Within mBEEF, a Br_S center (site 3 of 6) in trigonal ordered SnS1.5Te0.5 (P3m1) (1 in 18) is found to have a density of states within about 0.4 eV of the Fermi energy of 0.296 states/eV per atom. ε-tantalum mononitride (P-62m) was studied in r2SCAN+rVV10, where its density of states within about 0.4 eV of the Fermi energy equals 0.097 states/eV per atom. Within HSE06, hexagonal NiZrMg (P-62m) is found to have a density of states within about 0.4 eV of the Fermi energy of 0.654 states/eV per atom. A neutral V_Ni center (site 1 of 2) in monoclinic NiCoFeB3 (Cm) (36-atom cell) was studied in r2SCAN, where its density of states within about 0.4 eV of the Fermi energy equals 0.396 states/eV per atom, its spin polarisation in the vicinity of the Fermi level equals -5.86 %, its cell spin magnetic moment equals 8.79 μ_B and its largest single-site spin moment (m_max) equals 1.725 μ_B. Within PBEsol, Mg10Ag12CdPb (C2/m) is found to have a density of states within about 0.4 eV of the Fermi energy of 0.281 states/eV per atom. Within PBEsol, Ti2MnFePt2Ga2 (P-4m2) is found to have a density of states within about 0.4 eV of the Fermi energy of 0.437 states/eV per atom, a spin polarisation in the vicinity of the Fermi level of 18.89 % and a largest single-site spin moment (m_max) of 1.362 μ_B. Within optB88-vdW, Ba2Pt3CuGe4 (C222) is found to have a density of states within about 0.4 eV of the Fermi energy of 0.508 states/eV per atom. cubic manganese aluminum (Pm-3m) was studied in LDA, where its density of states within about 0.4 eV of the Fermi energy equals 1.015 states/eV per atom, its spin polarisation in the vicinity of the Fermi level equals -73.86 % and its largest single-site spin moment (m_max) equals 1.721 μ_B. In the lab, MnAl (τ, P4/mmm) shows an ordered moment of 1.94 μB (for Mn). Within HSE06, a B_C center in tetragonal NbTa4C4 (I4/m) (1 in 16) is found to have a density of states within about 0.4 eV of the Fermi energy of 0.278 states/eV per atom. A Cd_In center (site 1 of 2) in tetragonal SnIn3Pd12 (P4/mmm) (1 in 6) was studied in r2SCAN+D3(BJ)-ATM, where its density of states within about 0.4 eV of the Fermi energy equals 0.688 states/eV per atom. Within r2SCAN, a neutral V_Ag center (site 4 of 7) in orthorhombic ordered Ag7Sn0.5Ge0.5 (Amm2) (32-atom cell) is found to have a density of states within about 0.4 eV of the Fermi energy of 0.280 states/eV per atom. Within r2SCAN, a neutral V_Cu center (8-fold site) in orthorhombic Al2Cu3Y (Cmmm) (36-atom cell) is found to have a density of states within about 0.4 eV of the Fermi energy of 0.389 states/eV per atom.